Calculated properties

Crystal	Case	Functional	Shortest O–Al bond length [angstrom]	Distance from O to its farthest bonded Al neighbor [angstrom]	Bond length between surface O and adsorbate C [angstrom]
bare alpha-Al₂O₃ (0001)	surface O atom (bonded to 3 Al, and to C of the adsorbate; level with the adsorbate-free surface's top heavy atom) beside intact adsorbed CO2, θ = 0.73 nm⁻²	r2SCAN+rVV10	1.89	2.16	1.39